ZrIr2 [I41/amd], (001) surface, 18.5 Å film by HSE06 => vacuum work function 4.61 eV
tetragonal BaPt4In6 [I-42m], (0 0 1)-oriented surface, 14.9 Å thick film by HSE06 => vacuum work function 3.91 eV
monoclinic ZrTiSe2Te2 [P2/m], atomically thin sheet, 2 ML by HSE06+D3(BJ) => vacuum work function 5.04 eV
Zr2O [Pnnm], (001) surface, 9.6 Å film by r2SCAN+D3(BJ)-ATM => vacuum work function 3.20 eV